Computed values

| Compound | Method | Length of the breaking Pt-C bond in the transition state [angstrom] | d_TS(C-O), forming bond [angstrom] | Imaginary frequency of the transition state (magnitude, rigid slab) [cm-1] | net Bader charge of the adsorbate at the transition state [e] | ΔZPE‡ (forward) [eV] |
|---|---|---|---|---|---|---|
| Pt(CH3)2(CO)2* + O* -> Pt(CH3)2(CO)* + CO2* on Pt (111) | rev-vdW-DF2 | 2.88 | 2.01 | 257 | -0.53 | -0.04 |